Calculated properties

According to r²SCAN+rVV10, a surface Si atom (bonded to 3 Si, and to C of the adsorbate; 0.4 Å below the adsorbate-free surface's top heavy atom) beside intact adsorbed HCHO on bare Si(100), with buckled dimers (p(2×2)) (coverage 0.85 per nm²) has a shortest Si–Si bond length of 2.33 Å, a longest Si–Si bond length of 2.34 Å and a d(Si–C_ads) of 1.96 Å.